Calculated properties

Formula & Case & Theory & Remark & Energy change on desorption of the etch product [eV] \\
\hline
ZnF₂(101) facet & reaction Zn* + 2 F* → Zn vacancy + ZnF2(g) at a top Zn atom (originally bonded to 5 F), 1.32 nm^2 surface supercell & ωB97M-V//r²SCAN+rVV10 & not checked against measurements & 3.61 \\